According to DFT (PBE), Al3 Ga1 N6 Y2 (P1) (remark: doubtful: it includes the strain energy of another functional's geometry) has a ΔH_mix relative to YAl₂N₃ (Cmc21) and YGa₂N₃ (Cmc21) of 1.213 meV per atom.